DFT results

Task: estimate the PBE+D3(BJ) result for the Cd_In defect (site 2 of 2) in Ga₃InSe₄ (P3m1, trigonal) (substitution level 1/6).
Answer: substitution energy 0.8 eV

Task: estimate the DFT (PBE) result for the Fe_Zn defect (site 2 of 3) in Zn₃Cd₂MgO₆ (P3m1, trigonal) (substitution level 1/9).
Answer: substitution energy 1.0 eV